With HSE06-D3//r²SCAN+rVV10, we obtain for SiH2(NHtBu)2 adsorbed on bare Cu2O(111) (adsorbed as the whole molecule, 0.81 per square nanometre) (remark: not checked against measurements; at best metastable, as a reacted form is lower in r2SCAN+rVV10) an adsorption energy E$_{ads}$ (negative = exothermic) of -2.29 eV.
With binary-encounter-Bethe (BEB) theory on G0W0 levels//ωB97X-D3(BJ), we obtain for gaseous Nb(NEt2)3 (name: tris(diethylamido)niobium) (remark: not checked against measurements) a 8 eV total electron ionisation (EI) cross-section of 1.03 Å², a 10 eV total electron ionisation (EI) cross-section of 2.82 Å², a 12 eV total electron ionisation (EI) cross-section of 4.91 Å², a 15 eV total electron ionisation (EI) cross-section of 10.5 Å², a 20 eV total electron ionisation (EI) cross-section of 21.8 Å² and a 30 eV total electron ionisation (EI) cross-section of 37.6 Å².